We ran DFT-r2SCAN on Ni$_3$MnCa$_2$Ge$_4$ in P$\bar{4}$m2, no. 115 and found that its C$_{11}$ is 155 GPa, its C$_{12}$ is 46.0 GPa, its C$_{13}$ is 78.8 GPa, its C$_{33}$ is 152 GPa, its C$_{44}$ is 54.5 GPa and its C$_{66}$ is 40.3 GPa.